Computed values

Formula & Case & Theory & Remark & Result \\
\hline
Si(100)-(2×1), with one OH and one H on each dimer, and every OH on the same side of the row & O atom (in C3HCoNO4; bonded to C; accepting an H bond from O; one of 3 alike) of reacted Co(CO)3(NO) (turned into C3HCoNO4 (with H from the slab, on Si)), coverage 0.85 per nm² & PBEsol ΔSCF on r²SCAN+rVV10 geometries & its lab check passed, but had no case like this; the surface is metastable, as it has a lower form; other products may be lower & O 1s core-level binding energy (CLBE, from the surface's pre-adsorption vacuum level, aligned to one measured peak) 537.41 eV \\
gaseous MoEtCl & name: chloro(ethyl)molybdenum & G0W0@ωB97X-D3(BJ)//ωB97X-D3(BJ) & not checked against measurements & BE of occupied level 1 (levels counted from the highest, degeneracies grouped) 8.0 eV; BE of occupied level 2 (levels counted from the highest, degeneracies grouped) 8.1 eV; BE of occupied level 3 (levels counted from the highest, degeneracies grouped) 8.6 eV; BE of occupied level 4 (levels counted from the highest, degeneracies grouped) 9.7 eV; BE of occupied level 5 (levels counted from the highest, degeneracies grouped) 10.0 eV; BE of occupied level 6 (levels counted from the highest, degeneracies grouped) 10.9 eV \\
cubic BN & S$_\text{N}$–V$_\text{B}$ complex, charge +1, spin 1/2, about Cs symmetry, nucleus: B with 4 N at 1.55 to 1.58 Å, 1.55 Å from the atom with the most spin, mean of 2 alike & hybrid DFT (HSE06) & may be spin-contaminated; in a test radical the isotropic part was over 25% off the all-electron value & principal ¹¹B hyperfine coupling constant of smallest magnitude -10.9 MHz; boron-11 HFC principal value (second largest in magnitude) -18.0 MHz; ¹¹B principal hyperfine component A$_{zz}$ (largest in magnitude) -20.4 MHz; core-polarization contribution to the ¹¹B isotropic hyperfine coupling constant 1.48 MHz \\
gaseous YCl3(PH3) & name: trichloro(phosphine)yttrium & G0W0@ωB97X-D3(BJ)//ωB97X-D3(BJ) & not checked against measurements & BE of occupied level 7 (levels counted from the highest, degeneracies grouped) 22.8 eV; BE of occupied level 8 (levels counted from the highest, degeneracies grouped) 23.6 eV; BE of occupied level 9 (levels counted from the highest, degeneracies grouped) 23.8 eV; BE of occupied level 10 (levels counted from the highest, degeneracies grouped) 33.3 eV \\